| compound | space group | method | lattice constant a [Å] | cell parameter along the c axis [Å] | density [g/cm^3] | ⟨d_NN⟩ [Å] | shortest Al–X distance (X in the first shell) [Å] | maximum first-shell Al–neighbour separation r_max [Å] |
|---|---|---|---|---|---|---|---|---|
| MoMnFeAl | P4mm, No. 99 | r2SCAN | 2.933 | 5.777 | 7.808 | 2.503 | 2.525 | 2.933 |